| Formula | Symmetry | Case | Functional | N(E) within ~0.4 eV of EF [states/eV per atom] |
|---|---|---|---|---|
| BaLaBi | I4/mmm | neutral La-on-Ba antisite, 30-atom cell | vdW-DF | 1.132 |
| FeRh3Sc4 | I4/mmm, tetragonal | neutral Fe vacancy, 32-site supercell | HSE | 0.279 |